First-principles data

formula; system; method; remark; E_a from the adsorbed reactant [eV]
reaction Rh(EtCp)(chd)* → Rh(cyclo[C(CHCH3)CHCHCHCH])(chd)* + H* on Rh(211) precovered with 7.3 CO per nm²; 1.78 nm² cell, chd: 1,3-cyclohexadiene; RPBE//rev-vdW-DF2; the reactant is unbound in this method, so this means little; 1.11
the reaction Ru(dmbd)(CO)3* → Ru(CH3C(CH2)C(CH2)CH2)(CO)3* + H* on Ru(10-15) precovered with 5.9 CO per nm²; 1.69 nm² cell, dmbd: 2,3-dimethylbutadiene; optB88-vdW//rev-vdW-DF2; the same calculation in rev-vdW-DF2 missed its lab check on clean surfaces' barriers; 0.39